DFT results

Within r2SCAN meta-GGA, Ca2 Mg1 N1 P1 (space group #123) is found to have an absolute value of the nuclear quadrupole coupling constant of magnesium of 30.1 MHz, a max. NQR freq. (Mg) of 9.02 MHz, an electric field gradient Vzz at P of -4.89 ×10²¹ V/m², an electric field gradient asymmetry η at the phosphorus nucleus of 0.00, an electric field gradient Vzz at N of 3.57 ×10²¹ V/m² and an electric field gradient asymmetry η at the nitrogen nucleus of 0.00. Within r2SCAN+U, Cu1 Li4 Ni3 O8 (space group #12) is found to have a hole effective mass mh* at 20° from the (100) normal of 0.93 mₑ, a hole effective mass along b of 2.2 mₑ and a hole effective mass at 20 degrees from the crystallographic c direction of 4.2 mₑ. Within r2SCAN meta-GGA, Au6 Pd1 Pt1 (space group #123) is found to have an electronic density of states N(EF) with SO coupling of 0.39 per eV per atom. Am1 Cs1 Mn1 Se3 (space group #63) was studied in r2SCAN+rVV10, where its 5p orbital population per Cs atom (occupied states) equals 6.0, its barycentre of the filled part of the Cs 5p band referenced to the valence band edge Ev equals -8.51 eV, its 3d orbital population per Mn atom (occupied states) equals 5.3, its barycentre of the filled part of the Mn 3d band referenced to the valence band edge Ev equals -3.02 eV, its 6d orbital population per Am atom (occupied states) equals 2.1 and its 5f orbital population per Am atom (occupied states) equals 6.4. Tm2Ru2O7 (space group Fd-3m) was studied in r2SCAN meta-GGA, where its θCW without 4f moments equals -410 K. Within r2SCAN meta-GGA, Ba1 La1 Si2 Zn2 (space group #164) is found to have a 5p orbital population per Ba atom (occupied states) of 6.0, a DOS-weighted average of E − EF over occupied Ba 5p states of -13.85 eV, a 5d orbital population per La atom (occupied states) of 2.3, a DOS-weighted average of E − EF over occupied La 5d states of -2.28 eV, a 4f orbital population per La atom (occupied states) of 0.2 and a DOS-weighted average of E − EF over occupied La 4f states of -1.71 eV. Within r2SCAN meta-GGA, glaserite-type K3ScV2O8 is found to have a band gap pressure coefficient of 7.6 meV/GPa, a theoretical bandgap volume deformation potential αV of -0.42 eV, a theoretical direct-gap volume deformation potential aV of -0.33 eV and a bulk modulus B of 54.8 GPa. Fe1 Mn1 O8 P2 (space group #26) was studied in HSE06 hybrid DFT, where its largest sphere-integrated Fe moment magnitude equals 4.02 μB and its largest sphere-integrated Mn moment magnitude equals 3.28 μB. FeCo5 (space group P-62m) was studied in r2SCAN meta-GGA, where its ρ equals 8.93 g/cm3. Within r2SCAN+rVV10, Ba2 Bi1 Sb1 Sn1 (space group #59) is found to have a 6s orbital population per Bi atom (occupied states) of 1.9, a DOS-weighted average of E − EF over occupied Bi 6s states of -10.88 eV, a 6p orbital population per Bi atom (occupied states) of 3.6, a DOS-weighted average of E − EF over occupied Bi 6p states of -2.39 eV, a 5s orbital population per Sb atom (occupied states) of 1.8 and a DOS-weighted average of E − EF over occupied Sb 5s states of -8.87 eV. Ga2 S3 Te1 Zn1 (space group #1) was studied in r2SCAN meta-GGA, where its modulus of rigidity equals 28.0 GPa, its E-modulus equals 70.1 GPa, its Poisson's ratio equals 0.25, its ρ equals 4.34 g/cm3, its bulk modulus B equals 46.8 GPa and its Ranganathan–Ostoja-Starzewski anisotropy index equals 1.2. Within r2SCAN meta-GGA, Ag5 Te4 (space group #87) is found to have a width of the energy range where the principal components of Re ε differ in sign of 0.00 eV and a mean interband ε″ (800–2500 nm) of 24. Within r2SCAN+rVV10, La4 P5 Sr1 (space group #71) is found to have an elastic constant C44 of 24.5 GPa, an elastic constant C55 of 55.1 GPa and an elastic constant C66 of 24.3 GPa. Within r2SCAN meta-GGA, ordered CaIn0.5Al0.5 (space group #38) is found to have an atomic volume of 29 Å³ per atom. (NO2)SbF6 (space group Cmmm) was studied in r2SCAN+rVV10, where its E above hull equals 0.0 meV/atom, its cohesive energy equals 3.66 eV atom⁻¹, its ρ equals 3.62 g/cm3 and its SOC-corrected formation energy equals -1.796 eV atom⁻¹. Ba1 O6 Sc4 (space group #63) was studied in r2SCAN meta-GGA, where its barium 5d density of states at the Fermi energy per eV per barium atom equals 0.22, its scandium 3d density of states at the Fermi energy per eV per scandium atom equals 0.92 and its oxygen 2p density of states at the Fermi energy per eV per oxygen atom equals 0.070. Within HSE06 hybrid DFT, Ga2 Mg1 N4 Si1 (space group #121) is found to have a theoretical energy gap of 4.2 eV. Within r2SCAN meta-GGA, Ni2Pd8Ag (space group C2/m) is found to have a mean atoms-in-molecules (AIM) basin volume for Ni of 11.0 Å3, a mean atoms-in-molecules (AIM) basin volume for Pd of 15.4 Å3 and a mean atoms-in-molecules (AIM) basin volume for Ag of 14.9 Å3. Within HSE06 hybrid DFT, Au1 Ga1 Te3 (space group #2) is found to have a theoretical energy gap of 0.1 eV. Au3 Ca1 Sb1 (space group #14) was studied in r2SCAN meta-GGA, where its worst-axis resistivity scaling figure of merit ρ0 × λ equals 34.6 ×10⁻¹⁶ Ω m². Within r2SCAN meta-GGA, Fe1 Ni1 Pt2 (space group #139) is found to have an absorption cross section per particle volume (C_abs/V) for a small sphere immersed in water, 400 to 700 nm of 10 μm²/μm³ and an absorption cross section per particle volume (C_abs/V) for a small sphere immersed in water, 700 to 1350 nm of 4.4 μm²/μm³. Within HSE06 hybrid DFT, Pb3TiO5 (space group P21) is found to have a theoretical energy gap of 3.6 eV. Within r2SCAN meta-GGA, Y2Ni2Ag (space group P4/mbm) is found to have an yttrium 4d density of states at the Fermi energy per eV per yttrium atom of 0.86, a nickel 3d density of states at the Fermi energy per eV per nickel atom of 0.44 and a silver 4d density of states at the Fermi energy per eV per silver atom of 0.059. B1 Co3 Sn1 (space group #221) was studied in r2SCAN meta-GGA, where its imaginary part of the interband dielectric function at 3 eV equals 6.6 and its imaginary part of the interband dielectric function at 5 eV equals 16.